Computed values

Y2MoCoSi2C [Cm] by r²SCAN -> interband ε2 (3 eV) 13, interband ε2 (5 eV) 8.1